DFT results

## GaAs (space group P2/m, #10)
PBEsol results
mean distance from the As site to its 12 nearest neighbours: 2.986 Å